According to DFT-r2SCAN, iridium replacing cobalt in Sc₄RhCo₂Zn (R3̄m, #166) (x_Ir = 25%) has a density of states within about 0.4 eV of the Fermi level of 0.534 states/eV per atom, a spin polarisation near the Fermi level of 0.68 %, a net spin moment of the cell of 1.502 μB and a largest spin moment on one atom of 1.423 μB.
At the DFT-PBEsol level, gallium replacing nickel (next to 6 Cu and 6 Ni) in Co₂NiCu₃ (P3m1, #156) (x_Ga = 16.7%) shows a lattice constant a of 2.473 Å, a lattice constant c of 24.77 Å, a mean distance from the doped site to its 12 nearest neighbours of 2.511 Å and a change in volume per atom of 0.835 %.
According to r2SCAN+SOC, SrZn2 (P6/mmm) (remark: doubtful: it includes the strain energy of another functional's geometry) has a formation energy of -0.25 eV/atom.
According to DFT (LDA), a film, in (010) orientation, of CaMg₂Cu₂ (approximately 9 Å thick, indexed in the ordered unit cell, with Hg on the outermost Mg sites) has a density of states within about 0.2 eV of the Fermi level of 0.494 states/eV per atom.
According to DFT-HSE06, Y₂VAsO₈ (100) (I4̄m2, #119) (t_film = 3.5 Å) has a theoretical band gap of 5.32 eV.
According to DFT-PBEsol, Hf₂Zr₃Rh₃ (010) (Immm, #71) (t_film = 11.7 Å) has a surface energy of 1.60 J/m2.
According to BEEF-vdW, a neutral vacant rhodium site (site 1 of 3) in Ir₂Rh₃ (P1̄, #2) (30-site supercell, μ_Rh at the Rh-rich limit) (remark: doubtful: it includes the strain energy of another functional's geometry) has a formation energy of 1.61 eV.
According to r2SCAN+D3(BJ), Ga8Te3Se5 (Pm) has a theoretical widest gap near the Fermi level of 0.993 eV and a theoretical gap between filled and empty levels of 0.993 eV.
At the DFT-r2SCAN level, lithium replacing gallium in Hf₂TiGa₂ (P4/mbm, #127) (1 out of 12) shows a lattice constant a of 6.987 Å, a lattice constant c of 3.771 Å, a mean distance from the doped site to its 9 nearest neighbours of 2.781 Å and a change in volume per atom of 0.163 %.
According to SOGGA, the (100) surface of K2MgSnTe4 (I-42m) (8.6 Å film) has a surface energy of 0.22 J/m2.
At the DFT-PBEsol level, RuRh₂ (001) (I4/mmm, #139) (t_film = 11.3 Å) shows a surface energy of 2.71 J/m2.
According to DFT-PBEsol, Sr₄Ag (110) (Fdd2, #43) (t_film = 10.4 Å) has a density of states within about 0.2 eV of the Fermi level of 0.896 states/eV per atom.
At the HISS level, Pt₂Pd₂Ni₅ (100) (C2/m, #12) (t_film = 15.6 Å) shows a theoretical band gap of 0.00 eV.
According to B1WC, VO₃ (C2/m, #12) (remark: doubtful: a hybrid seldom loses a moment, so this one has probably kept a false state from its start) has a theoretical widest gap near the Fermi level of 1.780 eV, a theoretical gap between filled and empty levels of 1.319 eV and a largest spin moment on one atom of 0.005 μB.
According to DFT-PBEsol, HfO₂ (100) (C2/m, #12) (t_film = 5.2 Å) has an electron affinity of 3.09 eV. Experiment gives HfO2 (phase not stated) an electron affinity of 2.5 eV.
According to HSEsol, the (010) surface of LaYFe2CGe2 (Cm) (6.0 Å film) (remark: doubtful: it includes the strain energy of another functional's geometry) has a surface energy of 1.40 J/m2.
According to DFT-r2SCAN, gold replacing zinc in BaLa₂ZnO₅ (I4/mcm, #140) (1 out of 4) has a lattice constant a of 6.933 Å, a lattice constant c of 11.74 Å, a mean distance from the doped site to its 4 nearest neighbours of 2.157 Å and a change in volume per atom of 2.156 %.
At the r2SCAN+rVV10 level, YZnGa2 (P4/mmm) shows a density of states within about 0.4 eV of the Fermi level of 0.312 states/eV per atom.
According to DFT-HSE06, zinc replacing cadmium in Ca₂CdBi₂ (Cmc2₁, #36) (1 out of 6) (remark: doubtful: it includes the strain energy of another functional's geometry) has a substitution energy of 0.06 eV.
At the DFT-HSE06 level, nitrogen replacing oxygen (site 3 of 3) in LaLuSc₂O₆ (Imm2, #44) (1 out of 18) (remark: doubtful: it includes the strain energy of another functional's geometry) shows a substitution energy of 5.65 eV.
At the DFT-HSE06 level, the (10-11) surface of ilmenite-type ZnSnO3 (R-3) (4.4 Å film) shows an ionization potential of 7.90 eV.
According to DFT-r2SCAN, the (110) surface of HfZrAg (P4/mmm) (4.5 Å film) has a work function of 3.94 eV.
According to OFR2, a neutral Ba vacancy in AlB2-type BaGa2 (P6/mmm) (24-atom cell, Ba-rich) (remark: doubtful: it includes the strain energy of another functional's geometry) has a formation energy of 3.30 eV.
At the HISS level, a neutral scandium antisite on the barium site in BaScP (P4/nmm, #129) (24 atoms per supercell) shows a density of states within about 0.4 eV of the Fermi level of 0.555 states/eV per atom.
According to OFR2, NiSe₂V₂O₁₀ (P1̄, #2) has a largest spin moment on one atom of 1.515 μB.
At the DFT-PBEsol level, ordered Sr₀.₅Ca₀.₅Mg₄Ge₃ (I4/mmm, #139) shows a density of states within about 0.4 eV of the Fermi level of 0.215 states/eV per atom and an energy of mixing from SrMg4Ge3 and CaMg4Ge3 in the P4/mmm structure of 1.052 meV/atom.
At the PBEsol+D3(BJ) level, a sheet of Mg2SeI2 (P-3m1) (3 layers) shows an electron affinity of 3.71 eV.
At the DFT-HSE06 level, a neutral vacant sulfur site in tavorite LiNiSO₄F (32 atoms per supercell) shows a theoretical widest gap near the Fermi level of 3.288 eV, a theoretical gap between filled and empty levels of 3.288 eV, a net spin moment of the cell of 0.000 μB and a largest spin moment on one atom of 1.787 μB.
According to PBEsol+DMFT, SrCuMnTe3 (P21/m) has a largest lasting moment of a d shell in the paramagnet of 4.137 μB and a largest instantaneous moment of a d shell of 4.217 μB.
At the DFT-r2SCAN level, NbV₂Ru₆Zn₃ (Immm, #71) shows a density of 10.10 g/cm³, a mean distance to the nearest neighbour of 2.579 Å, a lattice constant a of 4.263 Å, a lattice constant b of 6.025 Å, a lattice constant c of 12.78 Å and a mean distance from Nb to its 8 nearest neighbours of 2.659 Å.
According to DFT (LDA), ZrNbMn₂ (Fm3̄m, #225) has a density of states within about 0.2 eV of the Fermi level of 0.927 states/eV per atom, a mean Fermi velocity of 3.552 10⁵ m/s, a spin polarisation near the Fermi level of -8.13 % and a largest spin moment on one atom of 0.159 μB.
At the DFT (LDA) level, CoNiB (Fdd2, #43) shows a density of states within about 0.4 eV of the Fermi level of 0.884 states/eV per atom.